{"formula": "Zn4IrGd", "sg": "No. 216", "xc": "r2SCAN meta-GGA", "cell volume per atom [Å3/atom]": 15.5}